| compound | space group | method | remark | ΔE_mix vs. C2/m LiAuF4 and C2/m NaAuF4 [meV per atom] |
|---|---|---|---|---|
| Au2LiNaF8 | C2/m | GGA-PBEsol | doubtful: the cell and its end members may not have kept one structure | 5.288 |